{"formula": "Sr2RhGa6", "case": "(10-10)-oriented slab, approximately 10 Å thick, indexed in the ordered unit cell, with Al on the outermost Ga sites", "xc": "GGA-PBEsol", "mean distance to the nearest neighbour [Å]": 2.679, "height between the outermost atoms [Å]": 9.128, "distance from a replaced site to the nearest atom of the rest of the film [Å]": 2.462}
{"formula": "MnNi5Sb", "sg": "P4/mmm, tetragonal", "case": "Fe incorporated on the Mn sublattice, 1 of 4 replaced", "xc": "r2SCAN meta-GGA", "density of states within about 0.4 eV of the Fermi level [states/eV per atom]": 0.590, "spin polarisation near the Fermi level [%]": -17.48, "net spin moment of the cell [μB]": 22.14, "largest spin moment on one atom [μB]": 3.712}
{"formula": "TiAl3-type Pd3In", "sg": "I4/mmm, tetragonal", "case": "Sb incorporated on the Pd sublattice (site 2 of 2), 1 of 24 replaced", "xc": "HSE06 hybrid DFT", "remark": "doubtful: it includes the strain energy of another functional's geometry", "substitution energy [eV]": 0.44}
{"formula": "Cs3SbTe3", "sg": "R3m, rhombohedral", "xc": "TASK", "hole mass (harmonic mean over directions) [m_e]": 2.578}
{"formula": "K2MgC2O6", "sg": "R-3m, rhombohedral", "case": "neutral interstitial H atom, simulation box of 33 atoms", "xc": "GAM", "net spin moment of the cell [μB]": 1, "largest spin moment on one atom [μB]": 0.339}
{"formula": "Mg3Nb2O8", "sg": "C2/m, monoclinic", "case": "F incorporated on the O sublattice (next to 1 Nb), 1 of 16 replaced", "xc": "DSH", "theoretical gap between filled and empty levels [eV]": 4.049, "net spin moment of the cell [μB]": 1, "largest spin moment on one atom [μB]": 0.780}
{"formula": "TlHBr2", "case": "(100) film, about 7 Å thick (on the ordered crystal's own axes), with I for the outermost Br", "xc": "HSE06 hybrid DFT", "electron affinity [eV]": 2.94}
{"formula": "LiScIrSb", "sg": "F-43m", "case": "(110) surface, 6.8 Å film", "xc": "r2SCAN meta-GGA", "work function [eV]": 2.53}
{"formula": "Sc3BiS6", "sg": "P21/m", "case": "(010) surface, 5.6 Å film", "xc": "r2SCAN+rVV10", "ionization potential [eV]": 6.48}
{"formula": "Sc3Rh2Al", "sg": "P4/mmm, tetragonal", "case": "(110)-oriented surface, 4.6 Å thick", "xc": "HISS", "remark": "doubtful: it includes the strain energy of another functional's geometry", "surface energy [J/m²]": 1.59}
{"formula": "MoCr", "sg": "Fd-3m, cubic", "case": "(311)-oriented surface, 5.4 Å thick", "xc": "PET-OMat-S (machine-learned potential)", "surface energy [J/m²]": 3.08}
{"formula": "SrCuCrAs2", "sg": "I-4m2, tetragonal", "case": "(100)-oriented surface, 8.0 Å thick", "xc": "HSE06 hybrid DFT", "density of states within about 0.2 eV of the Fermi level [states/eV per atom]": 0.190, "spin polarisation near the Fermi level [%]": 100, "largest spin moment on one atom [μB]": 3.520}